First-principles data

| Crystal | Space group | System | Method | Remark | Result |
|---|---|---|---|---|---|
| Na3Ti2CoO6 | C2/m | - | LDA | doubtful: it includes the strain energy of another functional's geometry | formation energy from the elements -2.47 eV per atom |
| Cd2Zn4Se4STe | P1 | in the unit cell of Mg2Zn4Se4STe | r²SCAN | without LO-TO splitting | highest Γ-point phonon frequency 317 cm-1 |
| Au3CuAg2 | C2/m | -1.5% uniaxial deformation along [010] | GGA-PBEsol | - | lowest optical-branch frequency at the BZ center (negative for an imaginary mode) 67.99 cm-1 |
| WGe2 | I4/mmm | - | SevenNet-0 (machine-learned potential) | - | atomic volume 15.5 Å³ per atom |
| Ag4Al3 | Immm | +2% biaxial strain in the (001) plane, other dimensions held | EAM (force field) | doubtful: it relaxed to a cell whose proportions differ from the given one's by over 8% | lowest optical-branch frequency at the BZ center (negative for an imaginary mode) 21.92 cm-1 |
| MgSc2Pd3 | P4/mmm | - | r²SCAN | - | room-temperature resistivity 11.2 micro-ohm cm |
| InAsS3 | C2/m | - | HSE06+D3(BJ) | without LO-TO splitting | highest Γ-point phonon frequency 369 cm-1 |
| Zr2B | R3m | - | SevenNet-l3i5 (machine-learned potential) | - | lowest optical-branch frequency at the BZ center (negative for an imaginary mode) 57.59 cm-1 |
| Ba2SnNbO6 | Fm-3m | in the unit cell of Ba2SnBiO6 | HSE | - | D(E) averaged from about 0.2 eV below to about 0.2 eV above E_F 0.154 states/eV per atom |
| BiTeF | P63mc | - | GGA-PBEsol | without LO-TO splitting | highest Γ-point phonon frequency 212 cm-1 |
| ZrWMoN2 | Cc | - | GGA-PBEsol | - | D(E) averaged from about 0.2 eV below to about 0.2 eV above E_F 0.439 states/eV per atom; polycrystalline shear modulus in the Voigt-Reuss-Hill approximation 133.5 GPa; aggregate Young's modulus Y (VRH) 349.0 GPa; ν (Hill average) 0.307; polycrystalline longitudinal sound velocity 6.590 km/s; transverse wave speed c_T in a polycrystalline solid 3.477 km/s |
| MgScNi4 | F-43m | - | PBEsol+DMFT | - | largest long-lived d-shell local moment in the paramagnetic state 0.099 μ_B; maximum short-time (τ = 0) d-shell moment 0.989 μ_B; quasiparticle mass enhancement 1.499 |
| V2Sn | I4/mmm | - | PBEsol+DMFT | - | largest long-lived d-shell local moment in the paramagnetic state 0.231 μ_B; maximum short-time (τ = 0) d-shell moment 1.928 μ_B; quasiparticle mass enhancement 1.347 |
| Ba2SrCaS4 | P2/m | +2.25% uniaxial strain along [100] | HSE | - | unit-cell parameter a 7.681 Å; unit-cell parameter b 4.317 Å; cell parameter along the c axis 7.503 Å; crystallographic density D_x 3.761 g/cc; ⟨d_NN⟩ 3.031 Å; min. S–1NN distance 2.968 Å |
| Zn2SnTe4 | I-4 | - | LDA | - | incompressibility 37 GPa |
| Rh2Ni4In2BC | I4/mmm | - | GGA-PBEsol | - | atomic volume 12.2 Å³ per atom |
| MgAl3 | Fmmm | - | HSE | - | D(E) averaged from about 0.4 eV below to about 0.4 eV above E_F 0.336 states/eV per atom; highest phonon frequency at q = 0 for the cell used in the calculation 312.4 cm-1 |
| Sc3Pt2Mg | P4/mmm | - | MACE-MPA-0 (machine-learned potential) | - | lowest optical-branch frequency at the BZ center (negative for an imaginary mode) 59.20 cm-1 |
| InGaS3 | Cmc21 | -3% uniaxial strain along [100] | r²SCAN+D3(BJ) | - | strain energy per atom 6.912 meV/atom; uniaxial stress σ (positive in tension) -3.378 GPa |
| TaAu5 | P-62m | - | r²SCAN | - | room-temperature resistivity 15.8 micro-ohm cm |
| Hf2Nb2CN3 | Pmmm | - | GGA-PBEsol | - | lowest optical-branch frequency at the BZ center (negative for an imaginary mode) 112.6 cm-1; λ_ep 0.911; electronic mean free path at T = 300 K 3.589 nm |
| GaIn3As2PSb | Cm | - | HSE12s | - | computed smallest direct gap 0.477 eV; harmonic average of the effective mass of holes over crystal directions 0.107 m_0 |
| Al2SnO5 | Cmcm | - | GGA-PBEsol | - | average electron effective mass 0.37 m_0 |
| Nb2IrCo5 | Amm2 | - | PET-OMat-S (machine-learned potential) | - | lowest optical-branch frequency at the BZ center (negative for an imaginary mode) 106.6 cm-1 |